DFT results

KNa3CaFe3(PO4)4 (space group Pm) by r2SCAN => mass per unit volume 3.53 g/cc, formation energy with respect to competing phases 58 meV/atom, cohesive energy (E_coh) 5.13 eV/atom
TaNiGa (space group F-43m) by r2SCAN => mass per unit volume 11.07 g/cc, formation energy with respect to competing phases -3 meV/atom
Si2Te3 (space group P-31m, No. 162) by r²SCAN+rVV10 => mass per unit volume 5.15 g/cc, formation energy with respect to competing phases 97 meV/atom, cohesive energy (E_coh) 3.43 eV/atom, density of states at the Fermi level 0.41 per eV per atom; vs expt.: Si2Te3 (hexagonal, P-31c): density 4.5 g/cm³
CsBi (space group P212121) by r²SCAN+rVV10 => mass per unit volume 5.76 g/cc, formation energy with respect to competing phases -41 meV/atom, cohesive energy (E_coh) 2.20 eV/atom